[GGA-PBE] tetragonal CsAuCl3: net magnetization = 0.00 Bohr magnetons per atom
[r2SCAN+rVV10] NbReO4Cl4 (C2): calculated difference between the minimum direct gap and the fundamental band gap of the freestanding monolayer = 0.00 eV, depth of the highest occupied state below the vacuum level in an isolated layer = 8.01 eV, vacuum level offset ΔE_vac between the two sides of an isolated layer = 0.00 eV, calculated bulk-to-monolayer band-gap widening = 0.04 eV, areal magnetization of an isolated monolayer = 0 μB per nm²